GGA-PBEsol predicts that SrMnAl6 [#123] has a volume of 19 Å3/atom.
DFT-LDA gives AgAlS2 [#160] an E_form of -0.8 eV per atom.